Computed values

Bi5Sb3Se12 (space group Pm) / MACE-MPA-0+D3(BJ) (machine-learned potential) / volume: 27.7 Å³/atom
AlGaIn2O6 (space group Cm), (100) biaxial strain, ε = +1% / PBE / volume: 12.3 Å³/atom
ZnCdS2 (space group P-4m2), (001) biaxial strain, ε = -3% / PBE / lowest optical phonon at the zone centre (negative if imaginary): 59.93 cm⁻¹ / mean electronic relative permittivity: 6.154 / long-wavelength refractive index (mean over directions): 2.481
MgCdS2 (space group R-3m), -0.8% uniaxial strain along [11-20] / PBE / volume: 19.3 Å³/atom